Computed values

| crystal | method | density [g/cm³] | number density [atoms/nm³] | mean coordination |
|---|---|---|---|---|
| amorphous germanium-antimony-tellurium-selenium (14 at.% Ge, 19 at.% Sb, 28.1 at.% Te and 38.9 at.% Se) | a learned potential | 5.011 | 30.21 | 2.608 |